First-principles data

When AlHfZn (space group I4mm) is calculated with PBEsol, the mean density of states in a window of roughly ±0.2 eV centred on EF is 0.533 states/eV per atom, the average electron speed at the Fermi level is 5.010 10⁵ m/s, the G_Hill is 45.70 GPa, the Young's modulus (Voigt–Reuss–Hill average) is 120.4 GPa, the elastic stiffness c11 is 170.8 GPa and the elastic stiffness c12 is 78.45 GPa.